Relaxed structures from a DFT study of these cases:
- atomic P on the Si-terminated ZrSi2(021) surface; axes c < a < b, 1.6 P atoms/nm²
- subsurface interstitial P under the Si-terminated ZrSi2(021) surface; axes c < a < b, 1.6 P atoms/nm²
- inward diffusion of P at the Si-terminated ZrSi2(021) surface; axes c < a < b, 1.6 P atoms/nm²
- outward diffusion of P at the Si-terminated ZrSi2(021) surface; axes c < a < b, 1.6 P atoms/nm²
- the transition state for diffusion of P into the Si-terminated ZrSi2(021) surface; axes c < a < b, 1.6 P atoms/nm²

They can include metastable forms, forms that only their symmetry keeps from distorting, and reference structures, such as a clean host or a free molecule. Many lattices were held, and may come from another functional. Learned potentials proposed many of the starting structures, and made any amorphous part.

A slab (1 P, 32 Si and 16 Zr atoms), relaxed in rev-vdW-DF2 with the first 16 atoms held:
49
Lattice="8.4584 0 0 -1.6152 7.2137 0 0 0 25.7" pbc="T T F"
Si 7.926 1.775 5.5
Si 7.119 5.381 5.5
Si 4.59 1.028 5.852
Si 3.782 4.634 5.852
Zr 1.922 0.43 6.544
Zr 1.115 4.037 6.544
Zr 6.049 3.248 6.8
Zr 5.241 6.855 6.8
Si 3.381 2.651 7.493
Si 2.574 6.258 7.493
Si 0.045 1.904 7.844
Si -0.763 5.511 7.844
Si 6.331 1.417 8.789
Si 5.524 5.024 8.789
Si 2.995 0.67 9.141
Si 2.187 4.277 9.141
Zr 0.325 0.073 9.846
Zr -0.482 3.68 9.845
Zr 4.462 2.893 10.142
Zr 3.651 6.499 10.144
Si 1.799 2.299 10.793
Si 0.99 5.904 10.796
Si 6.891 1.546 11.132
Si 6.087 5.152 11.134
Si 4.749 1.065 12.128
Si 3.953 4.674 12.139
Si 1.397 0.313 12.45
Si 0.592 3.923 12.45
Zr 6.386 3.323 13.115
Zr 5.572 6.936 13.114
Zr 2.878 2.541 13.415
Zr 2.065 6.147 13.428
Si 0.209 1.944 14.062
Si -0.615 5.547 14.102
Si 5.396 1.212 14.483
Si 4.599 4.823 14.517
Si 3.239 0.73 15.411
Si 2.435 4.336 15.422
Si 7.442 3.522 15.789
Si 6.607 7.208 15.786
Zr 4.741 2.94 16.488
Zr 3.922 6.589 16.49
Zr 1.296 2.168 16.638
Zr 0.495 5.812 16.643
Si 7.163 1.606 17.339
Si 6.376 5.215 17.251
Si 3.437 0.773 17.76
Si 2.597 4.377 17.786
P 4.673 4.833 18.635

A slab (1 P, 32 Si and 16 Zr atoms), relaxed in rev-vdW-DF2 with the first 16 atoms held:
49
Lattice="8.4584 0 0 -1.6152 7.2137 0 0 0 25.7" pbc="T T F"
Si 7.926 1.775 5.5
Si 7.119 5.381 5.5
Si 4.59 1.028 5.852
Si 3.782 4.634 5.852
Zr 1.922 0.43 6.544
Zr 1.115 4.037 6.544
Zr 6.049 3.248 6.8
Zr 5.241 6.855 6.8
Si 3.381 2.651 7.493
Si 2.574 6.258 7.493
Si 0.045 1.904 7.844
Si -0.763 5.511 7.844
Si 6.331 1.417 8.789
Si 5.524 5.024 8.789
Si 2.995 0.67 9.141
Si 2.187 4.277 9.141
Zr 0.329 0.074 9.841
Zr -0.481 3.68 9.845
Zr 4.464 2.894 10.141
Zr 3.653 6.5 10.145
Si 1.802 2.3 10.793
Si 0.995 5.905 10.798
Si 6.899 1.543 11.132
Si 6.091 5.157 11.133
Si 4.758 1.068 12.132
Si 3.955 4.676 12.136
Si 1.394 0.318 12.457
Si 0.59 3.921 12.455
Zr 6.392 3.327 13.107
Zr 5.571 6.935 13.116
Zr 2.876 2.541 13.411
Zr 2.061 6.147 13.426
Si 0.205 1.944 14.088
Si -0.614 5.545 14.067
Si 5.38 1.219 14.494
Si 4.579 4.812 14.497
Si 3.191 0.737 15.407
Si 2.39 4.311 15.406
Si 7.401 3.553 15.815
Si 6.592 7.173 15.821
Zr 3.929 6.569 16.442
Zr 4.728 2.961 16.488
Zr 0.442 5.786 16.614
Zr 1.255 2.18 16.716
Si 6.327 5.213 17.336
Si 7.121 1.595 17.351
Si 3.428 0.655 17.77
Si 2.569 4.488 17.768
P 3.241 2.626 18.813

A slab (1 P, 32 Si and 16 Zr atoms), relaxed in rev-vdW-DF2 with the first 16 atoms held:
49
Lattice="8.4584 0 0 -1.6152 7.2137 0 0 0 25.7" pbc="T T F"
Si 7.926 1.775 5.5
Si 7.119 5.381 5.5
Si 4.59 1.028 5.852
Si 3.782 4.634 5.852
Zr 1.922 0.43 6.544
Zr 1.115 4.037 6.544
Zr 6.049 3.248 6.8
Zr 5.241 6.855 6.8
Si 3.381 2.651 7.493
Si 2.574 6.258 7.493
Si 0.045 1.904 7.844
Si -0.763 5.511 7.844
Si 6.331 1.417 8.789
Si 5.524 5.024 8.789
Si 2.995 0.67 9.141
Si 2.187 4.277 9.141
Zr 0.327 0.073 9.847
Zr -0.483 3.681 9.855
Zr 4.46 2.895 10.144
Zr 3.653 6.499 10.147
Si 1.798 2.303 10.791
Si 0.992 5.905 10.794
Si 6.886 1.549 11.134
Si 6.085 5.148 11.134
Si 4.732 1.064 12.12
Si 3.943 4.67 12.135
Si 1.419 0.32 12.416
Si 0.6 3.923 12.441
Zr 6.384 3.323 13.14
Zr 5.577 6.937 13.107
Zr 2.863 2.543 13.427
Zr 2.063 6.138 13.432
Si 0.225 1.916 14.053
Si -0.594 5.583 14.058
Si 5.321 1.189 14.473
Si 4.555 4.822 14.493
Si 3.155 0.727 15.443
Si 2.426 4.309 15.468
P 7.523 3.579 15.567
Si 6.688 7.178 15.663
Zr 3.849 6.57 16.443
Zr 4.813 2.961 16.482
Zr 1.212 2.215 16.667
Zr 0.429 5.722 16.665
Si 7.13 1.196 17.465
Si 6.146 5.635 17.503
Si 3.411 0.801 17.767
Si 2.725 4.365 17.806
Si 7.342 3.568 17.899

A slab (1 P, 32 Si and 16 Zr atoms), relaxed in rev-vdW-DF2 with the first 16 atoms held:
49
Lattice="8.4584 0 0 -1.6152 7.2137 0 0 0 25.7" pbc="T T F"
Si 7.926 1.775 5.5
Si 7.119 5.381 5.5
Si 4.59 1.028 5.852
Si 3.782 4.634 5.852
Zr 1.922 0.43 6.544
Zr 1.115 4.037 6.544
Zr 6.049 3.248 6.8
Zr 5.241 6.855 6.8
Si 3.381 2.651 7.493
Si 2.574 6.258 7.493
Si 0.045 1.904 7.844
Si -0.763 5.511 7.844
Si 6.331 1.417 8.789
Si 5.524 5.024 8.789
Si 2.995 0.67 9.141
Si 2.187 4.277 9.141
Zr 0.329 0.076 9.847
Zr -0.486 3.679 9.854
Zr 4.467 2.88 10.163
Zr 3.658 6.513 10.164
Si 1.801 2.295 10.756
Si 1.002 5.911 10.795
Si 6.874 1.541 11.125
Si 6.088 5.162 11.125
Si 3.975 4.701 12.15
Si 4.835 1.06 12.248
Si 1.412 0.284 12.454
Si 0.578 3.937 12.463
Zr 6.373 3.32 13.145
Zr 5.606 6.964 13.107
Zr 2.824 2.532 13.353
Zr 2.081 6.115 13.447
Si 0.282 1.934 14.094
Si -0.584 5.555 14.083
Si 4.679 5.011 14.579
Si 6.392 1.379 15.095
P 4.641 2.789 15.08
Si 3.427 0.738 15.441
Si 2.495 4.315 15.495
Si 7.513 3.559 15.94
Si 6.746 7.11 15.924
Zr 0.533 5.794 16.608
Zr 3.976 6.555 16.633
Zr 1.383 2.155 16.667
Si 6.403 5.198 17.437
Si 7.245 1.59 17.461
Zr 4.767 2.983 17.572
Si 3.398 0.671 17.858
Si 2.545 4.434 17.884

A slab (1 P, 32 Si and 16 Zr atoms), relaxed in rev-vdW-DF2 with the first 16 atoms held:
49
Lattice="8.4584 0 0 -1.6152 7.2137 0 0 0 25.7" pbc="T T F"
Si 7.926 1.775 5.5
Si 7.119 5.381 5.5
Si 4.59 1.028 5.852
Si 3.782 4.634 5.852
Zr 1.922 0.43 6.544
Zr 1.115 4.037 6.544
Zr 6.049 3.248 6.8
Zr 5.241 6.855 6.8
Si 3.381 2.651 7.493
Si 2.574 6.258 7.493
Si 0.045 1.904 7.844
Si -0.763 5.511 7.844
Si 6.331 1.417 8.789
Si 5.524 5.024 8.789
Si 2.995 0.67 9.141
Si 2.187 4.277 9.141
Zr 0.325 0.067 9.847
Zr -0.494 3.681 9.857
Zr 4.467 2.895 10.173
Zr 3.666 6.505 10.174
Si 1.799 2.295 10.736
Si 1.01 5.908 10.794
Si 6.885 1.526 11.135
Si 6.063 5.161 11.13
Si 4.843 1.071 12.236
Si 4.026 4.709 12.238
Si 1.397 0.292 12.44
Si 0.592 3.953 12.441
Zr 6.394 3.331 13.154
Zr 5.598 6.926 13.172
Zr 2.802 2.525 13.319
Zr 2.101 6.157 13.433
Si 0.27 1.939 14.077
Si -0.504 5.591 14.056
P 4.589 2.932 14.991
Si 6.264 1.38 15.097
Si 5.48 5.031 15.122
Si 3.513 0.786 15.447
Si 2.722 4.41 15.449
Si 8.441 0.013 15.928
Si 7.612 3.593 15.861
Zr 1.45 2.23 16.625
Zr 0.62 5.814 16.568
Zr 4.032 6.593 16.705
Si 7.294 1.663 17.441
Si 6.5 5.213 17.448
Zr 4.8 2.962 17.49
Si 3.413 0.701 17.861
Si 2.587 4.437 17.862

A slab (1 P, 32 Si and 16 Zr atoms), relaxed in rev-vdW-DF2 with the first 16 atoms held:
49
Lattice="8.4584 0 0 -1.6152 7.2137 0 0 0 25.7" pbc="T T F"
Si 7.926 1.775 5.5
Si 7.119 5.381 5.5
Si 4.59 1.028 5.852
Si 3.782 4.634 5.852
Zr 1.922 0.43 6.544
Zr 1.115 4.037 6.544
Zr 6.049 3.248 6.8
Zr 5.241 6.855 6.8
Si 3.381 2.651 7.493
Si 2.574 6.258 7.493
Si 0.045 1.904 7.844
Si -0.763 5.511 7.844
Si 6.331 1.417 8.789
Si 5.524 5.024 8.789
Si 2.995 0.67 9.141
Si 2.187 4.277 9.141
Zr -0.482 3.678 9.848
Zr 0.321 0.073 9.854
Zr 4.46 2.895 10.149
Zr 3.657 6.501 10.146
Si 1.793 2.299 10.792
Si 0.994 5.911 10.78
Si 6.876 1.546 11.122
Si 6.083 5.146 11.146
Si 4.741 1.069 12.127
Si 3.934 4.665 12.126
Si 1.41 0.294 12.428
Si 0.601 3.941 12.421
Zr 6.416 3.315 13.138
Zr 5.583 6.95 13.114
Zr 2.836 2.527 13.42
Zr 2.061 6.147 13.416
P 0.208 1.961 14.047
Si -0.597 5.548 14.083
Si 5.325 1.197 14.475
Si 4.538 4.8 14.466
Si 3.195 0.704 15.446
Si 2.382 4.336 15.426
Si 6.584 7.108 15.727
Si 7.45 3.61 15.815
Zr 4.692 2.951 16.454
Zr 3.918 6.55 16.459
Zr 1.238 2.147 16.57
Zr 0.445 5.809 16.666
Si 7.005 1.634 17.245
Si 6.213 5.105 17.333
Si 3.485 0.797 17.787
Si 2.584 4.348 17.764
Si 0.032 0.018 18.273

A slab (1 P, 32 Si and 16 Zr atoms), relaxed in rev-vdW-DF2 with the first 16 atoms held:
49
Lattice="8.4584 0 0 -1.6152 7.2137 0 0 0 25.7" pbc="T T F"
Si 7.926 1.775 5.5
Si 7.119 5.381 5.5
Si 4.59 1.028 5.852
Si 3.782 4.634 5.852
Zr 1.922 0.43 6.544
Zr 1.115 4.037 6.544
Zr 6.049 3.248 6.8
Zr 5.241 6.855 6.8
Si 3.381 2.651 7.493
Si 2.574 6.258 7.493
Si 0.045 1.904 7.844
Si -0.763 5.511 7.844
Si 6.331 1.417 8.789
Si 5.524 5.024 8.789
Si 2.995 0.67 9.141
Si 2.187 4.277 9.141
Zr 0.326 0.074 9.849
Zr -0.487 3.679 9.849
Zr 4.46 2.895 10.162
Zr 3.652 6.495 10.159
Si 1.802 2.302 10.768
Si 1.004 5.912 10.766
Si 6.87 1.524 11.113
Si 6.076 5.157 11.152
Si 4.743 1.054 12.143
Si 3.935 4.678 12.154
Si 1.429 0.284 12.414
Si 0.59 3.961 12.411
Zr 6.393 3.287 13.103
Zr 5.602 6.964 13.172
Zr 2.863 2.531 13.403
Zr 2.045 6.162 13.461
P 0.178 1.947 13.79
Si -0.607 5.559 14.081
Si 5.263 1.151 14.511
Si 4.669 4.768 14.495
Si 2.532 4.334 15.404
Si 3.051 0.782 15.609
Si 0.879 2.713 15.814
Si 7.174 3.728 15.812
Si 6.642 7.081 16.028
Zr 3.995 6.447 16.442
Zr 4.718 2.874 16.523
Zr 0.514 5.65 16.624
Si 7.135 1.613 17.351
Si 6.346 5.2 17.546
Si 2.541 4.067 17.776
Si 3.768 0.437 17.905
Zr 1.372 1.445 17.924

A slab (1 P, 32 Si and 16 Zr atoms), relaxed in rev-vdW-DF2 with the first 16 atoms held:
49
Lattice="8.4584 0 0 -1.6152 7.2137 0 0 0 25.7" pbc="T T F"
Si 7.926 1.775 5.5
Si 7.119 5.381 5.5
Si 4.59 1.028 5.852
Si 3.782 4.634 5.852
Zr 1.922 0.43 6.544
Zr 1.115 4.037 6.544
Zr 6.049 3.248 6.8
Zr 5.241 6.855 6.8
Si 3.381 2.651 7.493
Si 2.574 6.258 7.493
Si 0.045 1.904 7.844
Si -0.763 5.511 7.844
Si 6.331 1.417 8.789
Si 5.524 5.024 8.789
Si 2.995 0.67 9.141
Si 2.187 4.277 9.141
Zr -0.499 3.675 9.833
Zr 0.313 0.069 9.86
Zr 4.461 2.897 10.165
Zr 3.654 6.493 10.165
Si 1.799 2.292 10.784
Si 1.001 5.913 10.776
Si 6.851 1.541 11.126
Si 6.067 5.139 11.149
Si 4.719 1.072 12.17
Si 3.946 4.646 12.191
Si 0.638 3.957 12.266
Si 1.426 0.291 12.369
Zr 6.435 3.309 13.133
Zr 5.491 6.93 13.116
Zr 2.8 2.516 13.44
Zr 2.036 6.132 13.44
P 0.189 1.642 14.132
Si -0.762 5.835 14.12
Si 5.332 1.23 14.544
Si 4.661 4.784 14.574
Si 0.237 3.853 14.704
Si 3.153 0.689 15.45
Si 2.483 4.333 15.523
Si 6.523 7.105 15.939
Zr 3.826 6.549 16.522
Zr 1.194 2.146 16.608
Zr 4.617 2.907 16.55
Zr 0.398 5.755 16.661
Si 7.233 3.508 16.792
Si 7.041 1.331 17.581
Si 6.125 5.374 17.615
Si 3.321 0.747 17.799
Si 2.547 4.337 17.856

A slab (1 P, 32 Si and 16 Zr atoms), relaxed in rev-vdW-DF2 with the first 16 atoms held:
49
Lattice="8.4584 0 0 -1.6152 7.2137 0 0 0 25.7" pbc="T T F"
Si 7.926 1.775 5.5
Si 7.119 5.381 5.5
Si 4.59 1.028 5.852
Si 3.782 4.634 5.852
Zr 1.922 0.43 6.544
Zr 1.115 4.037 6.544
Zr 6.049 3.248 6.8
Zr 5.241 6.855 6.8
Si 3.381 2.651 7.493
Si 2.574 6.258 7.493
Si 0.045 1.904 7.844
Si -0.763 5.511 7.844
Si 6.331 1.417 8.789
Si 5.524 5.024 8.789
Si 2.995 0.67 9.141
Si 2.187 4.277 9.141
Zr -0.481 3.681 9.847
Zr 0.325 0.075 9.855
Zr 4.461 2.893 10.146
Zr 3.653 6.502 10.144
Si 1.799 2.298 10.794
Si 0.991 5.91 10.791
Si 6.892 1.541 11.134
Si 6.079 5.157 11.134
Si 4.749 1.064 12.133
Si 3.925 4.672 12.121
Si 1.408 0.319 12.44
Si 0.611 3.929 12.416
Zr 6.384 3.332 13.107
Zr 5.577 6.933 13.14
Zr 2.871 2.533 13.432
Zr 2.055 6.151 13.427
Si 0.214 1.978 14.057
Si -0.584 5.525 14.055
Si 5.362 1.216 14.491
Si 4.513 4.797 14.474
Si 2.347 4.335 15.443
Si 3.235 0.703 15.468
P 6.715 7.189 15.568
Si 7.496 3.575 15.663
Zr 4.657 2.964 16.441
Zr 4.006 6.572 16.483
Zr 1.238 2.117 16.664
Zr 0.404 5.824 16.668
Si 6.954 2.017 17.492
Si 6.329 4.791 17.476
Si 3.533 0.76 17.806
Si 2.605 4.409 17.767
Si 6.535 7.168 17.9

A slab (1 P, 32 Si and 16 Zr atoms), relaxed in rev-vdW-DF2 with the first 16 atoms held:
49
Lattice="8.4584 0 0 -1.6152 7.2137 0 0 0 25.7" pbc="T T F"
Si 7.926 1.775 5.5
Si 7.119 5.381 5.5
Si 4.59 1.028 5.852
Si 3.782 4.634 5.852
Zr 1.922 0.43 6.544
Zr 1.115 4.037 6.544
Zr 6.049 3.248 6.8
Zr 5.241 6.855 6.8
Si 3.381 2.651 7.493
Si 2.574 6.258 7.493
Si 0.045 1.904 7.844
Si -0.763 5.511 7.844
Si 6.331 1.417 8.789
Si 5.524 5.024 8.789
Si 2.995 0.67 9.141
Si 2.187 4.277 9.141
Zr 0.325 0.073 9.853
Zr -0.486 3.679 9.858
Zr 4.462 2.888 10.14
Zr 3.652 6.505 10.141
Si 1.795 2.298 10.793
Si 0.988 5.906 10.795
Si 6.886 1.541 11.141
Si 6.078 5.151 11.132
Si 4.735 1.063 12.117
Si 3.893 4.66 12.08
Si 1.41 0.317 12.429
Si 0.596 3.922 12.441
Zr 6.36 3.345 13.129
Zr 5.579 6.906 13.13
Zr 2.867 2.55 13.415
Zr 2.073 6.134 13.418
Si 0.211 1.935 14.077
Si -0.581 5.566 14.085
P 4.491 4.793 14.43
Si 5.347 1.199 14.458
Si 3.191 0.726 15.42
Si 2.345 4.298 15.446
Si 7.479 3.579 15.627
Si 6.725 7.182 15.705
Zr 4.788 2.992 16.416
Zr 3.915 6.536 16.379
Zr 1.257 2.188 16.666
Zr 0.475 5.768 16.68
Si 7.053 1.368 17.311
Si 6.187 5.404 17.342
Si 3.47 0.795 17.749
Si 2.756 4.388 17.774
Si 7.52 3.568 18.077

A slab (1 P, 32 Si and 16 Zr atoms), relaxed in rev-vdW-DF2 with the first 16 atoms held:
49
Lattice="8.4584 0 0 -1.6152 7.2137 0 0 0 25.7" pbc="T T F"
Si 7.926 1.775 5.5
Si 7.119 5.381 5.5
Si 4.59 1.028 5.852
Si 3.782 4.634 5.852
Zr 1.922 0.43 6.544
Zr 1.115 4.037 6.544
Zr 6.049 3.248 6.8
Zr 5.241 6.855 6.8
Si 3.381 2.651 7.493
Si 2.574 6.258 7.493
Si 0.045 1.904 7.844
Si -0.763 5.511 7.844
Si 6.331 1.417 8.789
Si 5.524 5.024 8.789
Si 2.995 0.67 9.141
Si 2.187 4.277 9.141
Zr 0.325 0.072 9.853
Zr -0.487 3.679 9.858
Zr 4.462 2.889 10.139
Zr 3.653 6.505 10.14
Si 1.794 2.299 10.792
Si 0.987 5.908 10.795
Si 6.886 1.542 11.142
Si 6.078 5.15 11.133
Si 4.736 1.063 12.117
Si 3.894 4.66 12.08
Si 1.408 0.316 12.431
Si 0.594 3.92 12.444
Zr 6.359 3.345 13.128
Zr 5.577 6.906 13.13
Zr 2.865 2.55 13.414
Zr 2.072 6.133 13.417
Si 0.21 1.936 14.076
Si -0.584 5.566 14.085
P 4.485 4.794 14.426
Si 5.343 1.199 14.456
Si 3.189 0.723 15.417
Si 2.343 4.301 15.444
Si 7.462 3.578 15.65
Si 6.72 7.184 15.717
Zr 4.774 2.99 16.41
Zr 3.915 6.538 16.38
Zr 1.257 2.191 16.664
Zr 0.471 5.768 16.676
Si 7.045 1.393 17.299
Si 6.195 5.368 17.315
Si 3.466 0.792 17.747
Si 2.752 4.392 17.772
Si 7.545 3.568 18.125

A slab (1 P, 32 Si and 16 Zr atoms), relaxed in rev-vdW-DF2 with the first 16 atoms held:
49
Lattice="8.4584 0 0 -1.6152 7.2137 0 0 0 25.7" pbc="T T F"
Si 7.926 1.775 5.5
Si 7.119 5.381 5.5
Si 4.59 1.028 5.852
Si 3.782 4.634 5.852
Zr 1.922 0.43 6.544
Zr 1.115 4.037 6.544
Zr 6.049 3.248 6.8
Zr 5.241 6.855 6.8
Si 3.381 2.651 7.493
Si 2.574 6.258 7.493
Si 0.045 1.904 7.844
Si -0.763 5.511 7.844
Si 6.331 1.417 8.789
Si 5.524 5.024 8.789
Si 2.995 0.67 9.141
Si 2.187 4.277 9.141
Zr 0.332 0.064 9.847
Zr -0.488 3.683 9.854
Zr 4.46 2.908 10.164
Zr 3.663 6.493 10.164
Si 1.801 2.301 10.749
Si 1.005 5.902 10.802
Si 6.905 1.536 11.131
Si 6.061 5.147 11.123
Si 4.794 1.064 12.152
Si 4.019 4.708 12.253
Si 1.395 0.309 12.455
Si 0.581 3.945 12.459
Zr 6.369 3.326 13.141
Zr 5.614 6.91 13.118
Zr 2.796 2.528 13.36
Zr 2.094 6.187 13.444
Si 0.197 1.957 14.108
Si -0.508 5.587 14.052
Si 5.546 1.085 14.588
P 4.567 3.096 15.069
Si 5.616 5.092 15.113
Si 2.627 4.412 15.441
Si 3.27 0.766 15.492
Si 8.34 0.091 15.926
Si 7.484 3.538 15.96
Zr 0.537 5.782 16.595
Zr 3.981 6.594 16.628
Zr 1.359 2.255 16.678
Si 7.215 1.607 17.471
Si 6.417 5.264 17.462
Zr 4.785 2.888 17.556
Si 3.371 0.657 17.883
Si 2.576 4.447 17.855

A slab (1 P, 32 Si and 16 Zr atoms), relaxed in rev-vdW-DF2 with the first 16 atoms held:
49
Lattice="8.4584 0 0 -1.6152 7.2137 0 0 0 25.7" pbc="T T F"
Si 7.926 1.775 5.5
Si 7.119 5.381 5.5
Si 4.59 1.028 5.852
Si 3.782 4.634 5.852
Zr 1.922 0.43 6.544
Zr 1.115 4.037 6.544
Zr 6.049 3.248 6.8
Zr 5.241 6.855 6.8
Si 3.381 2.651 7.493
Si 2.574 6.258 7.493
Si 0.045 1.904 7.844
Si -0.763 5.511 7.844
Si 6.331 1.417 8.789
Si 5.524 5.024 8.789
Si 2.995 0.67 9.141
Si 2.187 4.277 9.141
Zr 0.321 0.072 9.842
Zr -0.492 3.678 9.851
Zr 4.465 2.895 10.142
Zr 3.66 6.501 10.138
Si 1.795 2.303 10.79
Si 0.994 5.898 10.782
Si 6.887 1.534 11.142
Si 6.079 5.158 11.145
Si 4.726 1.056 12.114
Si 3.928 4.678 12.123
Si 1.416 0.312 12.423
Si 0.6 3.931 12.442
Zr 5.566 6.934 13.148
Zr 6.386 3.319 13.157
Zr 2.859 2.539 13.386
Zr 2.024 6.135 13.414
Si -0.601 5.593 14.049
Si 0.255 1.896 14.079
Si 5.298 1.163 14.458
Si 4.505 4.813 14.475
Si 3.245 0.775 15.462
Si 2.483 4.3 15.515
Si -0.582 3.64 15.627
P 5.722 3.127 15.782
Si 6.584 7.198 15.895
Zr 3.924 6.574 16.51
Zr 0.498 5.842 16.593
Zr 1.358 2.184 16.725
Si 6.353 5.136 17.323
Si 7.119 1.718 17.367
Si 3.411 0.666 17.86
Si 2.486 4.531 17.914
Zr 4.657 3.025 18.006
